vdW-DF-cx gives the (100) surface plane of ordered Cd₀.₅Zn₀.₅O [Pna2₁, no. 33] (film thickness 8.8 Å) an EA of 4.82 eV. DFT-PBEsol gives the (100) surface plane of Ba₄BiI₅ [Immm, no. 71] (film thickness 10.3 Å) an EA of 2.36 eV.